Rh3Mn2Si (No. 65) was studied in r2SCAN meta-GGA, where its net moment equals 1.54 μB/atom. WRu12 (Im-3) was studied in PET-OMat-S (machine-learned potential), where its longitudinal speed of sound in a polycrystal equals 5.505 km/s, its transverse speed of sound in a polycrystal equals 2.461 km/s and its elastic Debye temperature equals 338.9 K. Within HSE06 hybrid DFT, a neutral Al vacancy (site 2 of 2) in ordered In0.4Al0.6Sb (No. 119) (30 atoms per supercell, pure elements as reference) (remark: doubtful: it includes the strain energy of another functional's geometry) is found to have a defect formation energy of 3.39 eV. A (100)-oriented surface of tetragonal TlS (No. 140) (slab thickness = 3.8 Å) was studied in HSE06 hybrid DFT, where its electron affinity equals 4.09 eV.